First-principles data

## C1 La2 O5 in Cmcm
r2SCAN results
E_f: -3.03 eV per atom

## Ca3 P2 in Pnma
r2SCAN results
E_f: -1.31 eV per atom
lab value: Ca3 P2 (phase not stated): formation enthalpy -120.5 kcal/mol

## K1 Pd2 Se3 in R-3m
r²SCAN+rVV10 results
E_f: -0.68 eV per atom

## CsInSnTe4 in I-4
r2SCAN results
E_f: -0.61 eV per atom